DFT (r2SCAN) gives Mn interstitial migration in TaB$_2$ (tantalum diboride) (space group P6/mmm) a magnetic moment of Mn in the lowest-energy state of 0 μB, a relaxation volume in the lowest-energy state of 18.7 Å³ and a shortest Mn–B interatomic distance in the most stable configuration of 1.91 angstrom.
hybrid DFT (HSE06) gives the F-Ba pair (F$_\text{O}$–Ba$_\text{Hf}$) in monoclinic hafnium dioxide (space group P2$_1$/c) (O sublattice position coordinated by 3 Hf atoms, mean separation 2.08 Å, total spin magnetization 1 μB (charge state 0), 0 μB (charge state -1)) (remark: one charge is never the lowest (negative U)) a (0/−) CTL above the VBM of 1.36 eV and a (0/−) CTL below the CBM of 4.36 eV.
LAK on r2SCAN+rVV10 geometries gives 2H-MoTe$_2$:Sb (P63/mmc, 6.25% Te-site substitution, [Sb] = 1.6×10²¹ cm⁻³) (bulk layered structure, periodically repeated neutral impurities, r2SCAN+rVV10 lattice of the pure host, spin-orbit coupling not included) (remark: not checked against measurements; its carriers are neither clearly free nor bound; the valence band edge is ill-defined) a computed ⟨E⟩ − E$_v$ of the impurity band in the bandgap of 0.08 eV, a computed low-energy edge of the impurity band in the forbidden gap, measured from the VB top of -0.15 eV, a computed energy above the VBM of the top of the impurity band in the bandgap of 0.33 eV, an occupied fraction of the impurity-derived gap states of 51 %, a Sb site-projected character of the impurity band (IB) within the bandgap of 13 % and a degree of localisation of the in-gap impurity band on the atoms neighbouring Sb of 39 %.
B2GP-PLYP-D3(BJ)//ωB97X-D3(BJ) gives the gas-phase ion-pair formation e⁻ + Me2NNH2 → NMe2⁺ (rearranged) + NH2⁻ + e⁻ (parent molecule: 1,1-dimethylhydrazine) (remark: not checked against measurements) a thermochemical threshold at 0 K of 7.58 eV.
optB86b-vdW predicts that an antiparallel bilayer of CdI2-type ZnCl2 on HfS2 sliding from AbC AcB to AbC BaC stacking (stacking order: bottom → top, anions: uppercase, in-plane lattices: strained to match) (remark: not checked against measurements; this method probably binds layers somewhat too strongly) has an E$_b$ in AbC AcB stacking of 18.77 meV Å⁻², a sliding energy barrier from AbC AcB stacking of 15.22 meV per unit cell, an E$_b$ per area for sliding from AbC AcB stacking order of 1.368 meV Å⁻² and a sliding energy barrier from AbC BaC stacking of 7.48 meV per unit cell.
hybrid DFT (HSE06) gives the vacancy-In pair (V$_\text{Ga}$–In$_\text{Ga}$) in GaN (gallium(III) nitride) (μ$_{tot}$(q = 0) = 3 μB, μ$_{tot}$(q = -1) = 2 μB) (remark: the spin is unsure; the carrier changes its orbital on the way; from an extrapolated curve; such barriers missed their lab check, and real ones can be far lower) a classical hole trapping barrier from configuration-coordinate potential energy curves, defect charge -1 before capture of 0.76 eV.
hybrid DFT (HSE06) predicts that the Li-C pair (Li$_\text{i}$–C$_\text{O}$) in alpha-quartz silicon dioxide (charge 0, spin 1/2, about C1 symmetry, nucleus: Si with 3 O at 1.61 to 1.62 Å and 1 C at 1.83 Å, 1.83 Å from the atom with the most spin) (remark: the isotropic part lacks core polarization) has a ²⁹Si a$_{iso}$ of 45.1 MHz and a ²⁹Si anisotropic HFCC A$_{aniso}$ (A∥ = A$_{iso}$ + 2A_aniso) of -1.25 MHz.
r2SCAN+rVV10 predicts that the etch step (*N)SiF3 + HCl(g) → *NH + SiClF3(g) (HCl breaking the last Si-N back bond; once the site has reacted with 2 HF) on amorphous Si$_3$N$_4$ substrate covered with NH$_2$ at 4.3 per nm² and NH at 4.3 per nm² (Si site with initial Si-F bond lengths of 1.57, 1.58 and 1.59 Å and Si-N of 1.68 Å, cleavage of the 1.68 Å bond, 1.16 nm² surface cell) (remark: one patch of a glass that a learned potential made; one site of one small amorphous model; the reference surface relaxed to a lower form; the surface is metastable, as it has a lower form) has a position of the slab's highest filled level prior to reaction, with the vacuum level set to zero of -5.09 eV and a lowest unoccupied level of the slab relative to the vacuum level before reaction of -0.93 eV.
HSE06 on r2SCAN+rVV10 geometries predicts that layered hexagonal (held flat) GaN with Mg on 16.7% of the cation sites and Zr on 16.7% of the cation sites (clamped to the wurtzite phase's (0001) plane at -2% biaxial strain, one quasi-random Ga32Mg8Zr8N48 cell) (remark: not checked against measurements) has a total energy difference with respect to the wurtzite-phase film of 444.6 meV per formula unit.
hybrid DFT (HSE06) predicts that V_Al near the SiO$_2$/Al$_{0.25}$Ga$_{0.75}$N interface on the polar faces of Al$_{0.25}$Ga$_{0.75}$N (0.6 Å into the Al0.25Ga0.75N from interface 1, the metal face, (0001), of Al0.25Ga0.75N against SiO2, at a site bonded to 3 N + 1 O, Fermi level at the VBM of Al0.25Ga0.75N, against fcc Al) (remark: one site in one model; the defect moves or rebonds away from this site; includes a wider rearrangement of the stack; a hybrid's energy for a metal is a doubtful reference; not checked against measurements) has a defect formation energy in charge state +4 of 2.97 eV.
DD-r2SCAN predicts that the vacancy-Si pair (V$_\text{O}$–Si$_\text{Hf}$) in ordered Hf$_{0.5}$Zr$_{0.5}$O$_2$ (space group Pc) (O position, neighbour shell 2 Hf + 1 Zr averaging 2.11 Å, spin moment 0 μB at q = 0, 1 μB at q = -1, metastable at q = -1) (remark: it has rearranged away from the named sites; such values missed their lab check) has an energy released on relaxing charge state 0 from the equilibrium geometry of charge state -1 to its own of 0.94 eV, a Huang–Rhys factor S for relaxation in charge state 0 from the geometry of charge state -1 of 21, an effective phonon energy at charge 0, 0/-1 configuration coordinate of 37 meV, an energy released on relaxing charge state -1 from the equilibrium geometry of charge state 0 to its own of 0.84 eV, a Huang–Rhys factor S for relaxation in charge state -1 from the geometry of charge state 0 of 19 and an effective phonon energy at charge -1, 0/-1 configuration coordinate of 37 meV.
RPBE//rev-vdW-DF2 gives CHC(CH)N* dissociation to CHCCH* + N* on the CoSi$_2$(110) surface exposing both Co and Si (remark: the surface itself rearranges) an E$_a$ from the adsorbed reactant of 1.81 eV.
HSE06-D3(BJ)//r2SCAN+rVV10 gives the ligand transfer O* + PF5 → O-PF4* + F*, which hands F to a top Mg atom (originally bonded to 5 O) on clean MgO(100) (in-plane supercell area: 1.41 nm2) (remark: not checked against measurements; a higher saddle may lie on the way; a lower path may exist; the saddle covers only part of the step; the saddle may be that of another motion) an activation energy from the adsorbed state of 2.52 eV and a transition state energy with respect to the separated reactants of -0.42 eV.
LAK on r2SCAN+rVV10 geometries gives sulfur-doped 2H-MoSe$_2$ (P63/mmc) at a doping level of 3.2×10²⁰ atoms/cm³ (1% Se-site substitution) (bulk layered structure, periodically repeated neutral impurities, r2SCAN+rVV10 lattice of the pure host, spin-orbit coupling not included) (remark: not checked against measurements) a computed band gap E$_g$ of the undoped host of 1.063 eV and a computed bandgap from the top of the filled bands to the bottom of the empty bands in the doped cell, on the sampled k-mesh of 1.063 eV.
DFT (r2SCAN) predicts that a Si dangling bond (backed by two Si and one O) with added SH near the interface of HfO2/SiO2 on Si(001) (0.5 Å inside the Si from interface 4, where its bottom (001) surface meets SiO$_2$) (remark: one site in one model; shallow levels aren't counted; a lower structure may be missing; its depth differs with its charge) has a most stable charge state over the full Si bandgap of 0.00 e.
optB88-vdW//rev-vdW-DF2 gives Ir(Me-amd)(CO)2 adsorbed on Ir(111) precovered with 11.2 Al per nm² (1.61 nm² cell, Me-amd: N,N'-dimethylacetamidinate) (remark: the same calculation in rev-vdW-DF2 missed its lab check on clean surfaces; the surface itself rearranges; an adsorbed state may be short-lived; the search may have missed a lower arrangement of the layer) an adsorption energy (negative values indicate binding) of -4.17 eV.